DFT results

crystal & case & method & shortest C–Ru bond length between adsorbate and surface [angstrom] & shortest I–Ru bond length between adsorbate and surface [angstrom] & largest C-H bond length inside the adsorbate [angstrom] & C–C bond distance in the adsorbate [angstrom] & adsorbate C–I bond length [angstrom] \\
\hline
CH₃CHI adsorbed on Ru(0001) precovered with 1.3 dmpd per nm² & 1.59 nm² cell, dmpd: 2,4-dimethylpentadienyl & rev-vdW-DF2 & 2.09 & 2.71 & 1.11 & 1.51 & 2.29 \\